Simulation summary

w-AlN, Au substitutional on Al, charge 0, spin 1, about C1 symmetry, nucleus: Al with 4 N at 1.87 to 1.89 Å, 3.22 Å from the atom with the most spin
functional: DD-PBE0 on HSE06 geometries
remark: the isotropic part lacks core polarization
isotropic ²⁷Al hyperfine coupling a: -7.20 MHz
axial ²⁷Al hyperfine coupling b (A∥ = a + 2b): 0.34 MHz

α-Al₂O₃ in R3̄c, Ge-Zr pair (Ge_Al–Zr_Al), charge +1, spin 1/2, about C3 symmetry, nucleus: Al with 6 O at 1.82 to 2.06 Å, 2.92 Å from the atom with the most spin, mean of 3 alike
functional: DD-PBE0 on HSE06 geometries
remark: this charge is never the stable one; the isotropic part lacks core polarization
isotropic ²⁷Al hyperfine coupling a: -4.29 MHz
axial ²⁷Al hyperfine coupling b (A∥ = a + 2b): 0.49 MHz